DFT results

the reaction CH3C(C)CHCCH2* → CH3C(C)CH* + CH2C* on Ru(0001) by optB88-vdW//rev-vdW-DF2 (remark: the same calculation in rev-vdW-DF2 missed its lab check) → energy barrier for the surface reaction from the adsorbed initial state 0.72 eV
the reaction SiHCH2CHCH2* → SiCH2CHCH2* + H* on Ni/Si-terminated NiSi(111) by optB88-vdW//rev-vdW-DF2 (remark: the same calculation in rev-vdW-DF2 missed its lab check; the surface itself rearranges; the saddle is mainly another motion than the bond's breaking) → energy barrier for the surface reaction from the adsorbed initial state 0.81 eV
the reaction CH3OH* → CH3O* + H* on Ir(111) by RPBE//rev-vdW-DF2 → energy barrier for the surface reaction from the adsorbed initial state 0.81 eV, transition-state energy relative to the gas-phase reactant 0.77 eV
surface decomposition of SiBr4* to SiBr3* + Br* on the Si termination of tetragonal-phase WSi2(112) by r2SCAN+rVV10//rev-vdW-DF2 (remark: the same calculation in rev-vdW-DF2 missed its lab check) → energy barrier for the surface reaction from the adsorbed initial state 0.46 eV, transition-state energy relative to the gas-phase reactant -0.08 eV
SiFN(CH3)2* dissociation to SiN(CH3)2* + F* over the Ru/Si-terminated CsCl-type RuSi(110) slab by RPBE//rev-vdW-DF2 → energy barrier for the surface reaction from the adsorbed initial state 0.62 eV
elementary step COH* → OH* + C* on TiN(100) with mixed N/Ti termination by optB88-vdW//rev-vdW-DF2 (remark: the same calculation in rev-vdW-DF2 missed its lab check) → energy barrier for the surface reaction from the adsorbed initial state 0.26 eV
breakdown of the acetylacetonate complex Al(N(CH3)2)2(acac) into Al(N(CH3)2)(acac) and N(CH3)2 (all adsorbed) on the aluminum/iridium-terminated (110) face of IrAl, acac: acetylacetonate by r2SCAN+rVV10//rev-vdW-DF2 (remark: the same calculation in rev-vdW-DF2 missed its lab check) → energy barrier for the surface reaction from the adsorbed initial state 0.84 eV, transition-state energy relative to the gas-phase reactant -2.28 eV
*SiH2F → *SiH2 + *F over Rh(211) by rev-vdW-DF2 (remark: this method missed its lab check; a bond is so stretched that an adsorbate may be little more than its pieces; only an estimate, as no saddle converged) → energy barrier for the surface reaction from the adsorbed initial state 1.15 eV